First-principles data

When 2H-AlAuO2 (biaxial ε∥ = +1%, (0001) plane) is calculated with HSE06@PBE, the computed band gap is 1.64 eV.